DFT results

r²SCAN gives CuIrMn2Sb2 [I-42d, #122] a shear elastic modulus of 43 GPa and a Young's modulus of elasticity of 114 GPa.
r²SCAN predicts that Co3Pt [P4/mmm, #123] has a shear elastic modulus of 100 GPa and a Young's modulus of elasticity of 260 GPa.
r2SCAN+rVV10 gives B4CN4 [P3m1] a shear elastic modulus of 415 GPa and a Young's modulus of elasticity of 923 GPa.
r²SCAN predicts that Al2Cr2O17Si2Sr7Ti4 [I4/mmm, #139] has a shear elastic modulus of 90 GPa and a Young's modulus of elasticity of 220 GPa.